Simulation summary

| compound | space group | system | theory | result |
|---|---|---|---|---|
| orthorhombic Cu₂TiO₄ | Imma | - | r²SCAN | ΔHf -1.75 eV per atom |
| monoclinic TiTaN₃ | C2/m | - | r²SCAN | mean atomic volume 12.2 A^3/atom |
| CoNi5 | P-62m | - | r²SCAN | total magnetic moment per atom 0.92 μ_B/atom |
| cubic CuFe₅O₈ | F-43m | - | r2SCAN+U | ΔHf -1.52 eV per atom |
| tetragonal Lu₂HSe | P4/nmm | - | r²SCAN | crystallographic density Dx 9.38 g/cm³; decomposition energy ΔEd (compound minus competing phases) 88 meV atom⁻¹; atomisation energy per atom 4.48 eV per atom; Fermi-level density of states 0.38 per eV per atom |
| CuAuGeSe3 | I222 | - | r2SCAN+rVV10 | mean atomic volume 22.7 A^3/atom |
| CsBaAs | F-43m | (110) surface | r²SCAN | surface energy per unit area 0.23 J m⁻² |
| monoclinic TiNb₅C₄(11-1) | C2/m | - | r²SCAN | surface energy per unit area 2.65 J m⁻² |
| hexagonal NaLiS | P-62m | - | r2SCAN+rVV10 | shear modulus 30 GPa; Young's modulus (Y) 72 GPa |
| monoclinic MgNi₃P₂ | C2/m | - | the RPA on formation and cohesion (on r2SCAN's orbitals) | energy of formation from the elements within the RPA -0.54 eV per atom; atomisation energy per atom within the random phase approximation (RPA) 4.01 eV per atom |
| trigonal ScFeGeTe | P3m1 | - | r²SCAN | crystallographic density Dx 5.44 g/cm³; decomposition energy ΔEd (compound minus competing phases) 341 meV atom⁻¹; atomisation energy per atom 4.16 eV per atom; Fermi-level density of states 0.32 per eV per atom |
| Cu2CoSbO5 | P21/c | - | PET-OMat, harmonic, on a structure that the potential relaxed and DFT didn't | lowest Γ-point optical phonon frequency from a machine-learned potential (negative if imaginary) 63 1/cm; highest zone-centre mode wavenumber from an ML force field neglecting LO/TO splitting 720 1/cm; minimum phonon frequency over cell-doubling q-points with a machine-learned interatomic potential (negative values denote imaginary frequencies) 39 1/cm; largest imaginary phonon frequency from a machine-learning potential (given as negative, 0 if none) 0 1/cm; maximum phonon frequency (machine-learning potential) 720 1/cm; ⟨ωph⟩ (ML potential) 325 1/cm |
| orthorhombic Ba₃Zn₃Bi₄ | Pnna | - | r²SCAN | crystallographic density Dx 7.03 g/cm³; decomposition energy ΔEd (compound minus competing phases) 71 meV atom⁻¹; atomisation energy per atom 2.62 eV per atom |
| monoclinic CuMgNiCoSe₄ | P2₁/m | - | r2SCAN+rVV10 | maximum atomic magnetic moment μ_max 0.80 μB; spontaneous magnetization 0.00 T; spin polarization ratio at the Fermi energy (absolute value) 0.00 % |
| tetragonal Nb₄Fe₄Ge₃Si₄ | I4/mmm | - | r²SCAN | maximum atomic magnetic moment μ_max 1.91 μB; spontaneous magnetization 0.00 T; spin polarization ratio at the Fermi energy (absolute value) 0.00 %; energy advantage of parallel spin alignment over the best alternative arrangement -43 meV per magnetic atom |
| orthorhombic Ni₂Ga₂O₅ | I2₁2₁2₁ | - | r2SCAN+U | calculated smallest direct band-gap energy Eg,dir 2.77 eV |
| monoclinic ZrAg₄As₃ | Pm | - | r2SCAN+rVV10 | crystallographic density Dx 8.43 g/cm³; decomposition energy ΔEd (compound minus competing phases) 54 meV atom⁻¹; atomisation energy per atom 3.80 eV per atom; Fermi-level density of states 0.22 per eV per atom |
| Cu2CrO5 | I41/a | - | r²SCAN | mean atomic volume 11.5 A^3/atom |
| monoclinic Sb₂F₅ | P2 | - | r2SCAN+rVV10 | ΔHf -2.35 eV per atom |
| Fe4Ge3F24 | R-3 | - | r2SCAN+U+rVV10 | maximum atomic magnetic moment μ_max 4.08 μB; spontaneous magnetization 0.32 T; energy advantage of parallel spin alignment over the best alternative arrangement -67.2 meV per magnetic atom |
| monoclinic Sr₂AuGaS₄ | C2/m | spin polarization neglected | r²SCAN | crystallographic density Dx 4.67 g/cm³; atomisation energy per atom 4.22 eV per atom |
| monoclinic CsFeMoO₅ | P2₁ | - | HSE | ΔHf -1.96 eV per atom |
| tetragonal ScTi₂VRu₈Ge₃As | P4/mmm | u: 5.2, double counting: fixed, bands: r2scan, kelvin: 600 | r2SCAN+DMFT at 600 K with U = 5.2 eV and a fixed double counting, paramagnetic | paramagnetic DMFT band gap 0.0 eV; largest screened local moment along one axis from paramagnetic DMFT 0.98 μB; largest single-axis instantaneous local moment from dynamical mean-field theory 1.93 μB |
| monoclinic GaSi₃N₅ | P2₁ | - | r²SCAN | total magnetic moment per atom 0.00 μ_B/atom |